Within r²SCAN+U, CsKUCl6 (space group P-31c) is found to have a field gradient Vzz (Cs) of 0.45 ×10²¹ V/m², a field gradient's asymmetry (Cs) of 0.00, a quadrupole coupling size (Cs) of 0.037 MHz, a highest NQR line (Cs) of 0.008 MHz, a field gradient Vzz (K) of 0.81 ×10²¹ V/m² and a field gradient's asymmetry (K) of 0.00. Within r2SCAN, RhCaSb2 (space group P4/nmm) is found to have an interband ε2 (3 eV) of 7.2 and an interband ε2 (5 eV) of 8.0. Within r²SCAN+rVV10, ordered Na0.5Li0.5ZnCl3 (space group C2/c) is found to have a field gradient Vzz (Na) of 0.22 ×10²¹ V/m², a field gradient's asymmetry (Na) of 0.44, a quadrupole coupling size (Na) of 0.542 MHz, a highest NQR line (Na) of 0.279 MHz, a field gradient Vzz (Li) of -0.093 ×10²¹ V/m² and a field gradient's asymmetry (Li) of 0.27. Within r2SCAN, Cr3Fe (space group Cmmm) is found to have a volume of 12.9 Å³/atom. Sn2AuAgSr (space group I-4m2) was studied in r2SCAN, where its interband ε2 (3 eV) equals 15 and its interband ε2 (5 eV) equals 5.3. Cs6OS2 (space group P21/c) was studied in r²SCAN+rVV10, where its mean Bader basin volume (Cs) equals 37.1 Å³, its mean Bader basin volume (O) equals 16.4 Å³ and its mean Bader basin volume (S) equals 43.5 Å³. Within r2SCAN, SnPtHf6 (space group Pm-3) is found to have a theoretical band gap of 0.00 eV. CuTmS2 (space group Pnma) was studied in r2SCAN, where its mean Bader basin volume (Tm) equals 14.2 Å³, its mean Bader basin volume (Cu) equals 13.2 Å³ and its mean Bader basin volume (S) equals 26.2 Å³. ReHgO4Cl (space group C2/m) was studied in r²SCAN+rVV10, where its electron mass (at 4° from the normal to the bc plane) equals 1.8 m_e, its electron mass (at 4° from c) equals 2.5 m_e and its electron mass (along b) equals 8.2 m_e. RhPd2Sb (space group F-43m) was studied in HSE06, where its theoretical band gap equals 0.00 eV. Within r2SCAN, SrK2GeO4 (space group I-4) is found to have an electrons per atom (filled shells, O 2p) of 5.2 and a band centre from the valence band top (filled shells, O 2p) of -1.18 eV. Within r²SCAN+rVV10, TaSe2 (tantalum diselenide) (space group P6_3mc) is found to have a width of hyperbolic range of 0.53 eV and a mean interband ε2 from 800 to 2500 nm of 14. Mg2CuO3 (space group C2/m) was studied in HSE06, where its theoretical band gap equals 3.45 eV. Zn2Cu4VTi (space group P4/mmm) was studied in r²SCAN+SOC, where its orbital moments (spins along c, V) equals -0.021 μB and its orbital moments (spins along b, V) equals -0.020 μB. double perovskite CoCa2TeO6 was studied in r²SCAN+U, where its bulk modulus equals 147 GPa. Within r²SCAN+SOC, AgNbS3 (space group P-1) is found to have a valence spin splitting of 0.00 meV, a valence spin splitting coefficient α of 0.00 eV Å, a conduction spin splitting of 0.00 meV and a conduction spin splitting coefficient α of 0.00 eV Å.